Calculated properties

Ra₈Y₄CuW₃O₂₄ [I4/mmm] by r2SCAN+U+rVV10 → V/N 15 Å³ per atom
MgSiAsP [I2₁2₁2₁] by DFT-r2SCAN → V/N 22 Å³ per atom
Sc4FeAl3 [P4/mmm] by DFT-r2SCAN → V/N 19 Å³ per atom
Zn₃WN₄ [Pmn2₁] by DFT-r2SCAN → V/N 12 Å³ per atom
Mg₅CdO₆ [C2/m] by DFT-r2SCAN → V/N 10 Å³ per atom
MnCo [Pm-3m] by DFT-r2SCAN → V/N 11 Å³ per atom
Hf3Si2 [P4/mbm], no spin by DFT-r2SCAN → V/N 18 Å³ per atom
Mn₃Ga₂Al₂ [Cmmm] by DFT-r2SCAN → V/N 14 Å³ per atom